According to HSE06-D3(BJ)//r²SCAN+rVV10, the etch step (*O)2(*S)SiF + HF(g) + NH3(g) → (*O)2SiF2 + *SH + NH3(g) (HF breaking the Si-S back bond, with NH3 as the proton's relay; S in place of one of the site's O neighbours) on α-cristobalite SiO2(101) surface with 4.9 single silanols/nm² (1.63 nm² cell) has a calculated E_g of the thin slab before reaction, surface states included of 6.44 eV, a vacuum-aligned HOMO level of the starting slab of -7.88 eV, a lowest unoccupied level of the slab relative to the vacuum level before reaction of -1.44 eV, a calculated band gap E_g of the thin slab after reaction (surface states included, any gas-phase product removed) of 6.46 eV, a highest occupied energy level of the slab relative to vacuum after the reaction step and removal of any gaseous product of -7.91 eV and an E_LUMO − E_vac of the slab (after the step, any gaseous product desorbed) of -1.45 eV.
At the HSE06-D3(BJ)//r²SCAN+rVV10 level, the reaction O-H* + Ge(NMe2)4 → O-Ge(NMe2)3* + HNMe2 (first ligand exchange) on hydroxylated α-Al2O3(0001) surface bearing 15.3 bridging OH per nm² (1.37 nm² cell) shows a calculated thin-slab E_g including surface states prior to reaction of 5.60 eV, a vacuum-referenced highest occupied level of the unreacted slab of -6.36 eV, a slab LUMO energy relative to vacuum before the reaction step of -0.76 eV, a calculated band gap of the thin slab after the reaction step (surface states included, any gas-phase product removed) of 4.54 eV, a highest occupied level of the slab relative to the vacuum level after the reaction and removal of any gaseous product of -5.29 eV and a vacuum-referenced LUMO level of the slab after the step and desorption of any gaseous product of -0.75 eV.
At the r²SCAN+rVV10 level, the etch step (*Si)2(*SiF)SiF + Cl2(g) → (*Si)2SiClF + *SiClF (Cl2 breaking the Si-Si dimer bond) on F/Si(100)-(2×1) with F-Si-Si-F dimers (1.18 nm² cell) (remark: its k-points omit Γ, so the gap may be too wide) shows a calculated E_g of the thin slab before reaction, surface states included of 1.43 eV and a calculated band gap of the thin slab at the transition state, including surface states of 1.17 eV.
At the HSE06-D3(BJ)//r²SCAN+rVV10 level, the reaction O-H* + Si2Cl6 → O-Si(SiCl3)Cl2* + HCl (first ligand exchange; SiCl3 = trichlorosilyl) on hydroxylated monoclinic HfO2(-111), with 2.3 terminal OH, 2.3 bridging OH and 2.3 H2O per nm² (1.31 nm² cell) shows a calculated thin-slab E_g including surface states prior to reaction of 5.84 eV, a vacuum-referenced highest occupied level of the unreacted slab of -7.30 eV and a slab LUMO energy relative to vacuum before the reaction step of -1.46 eV.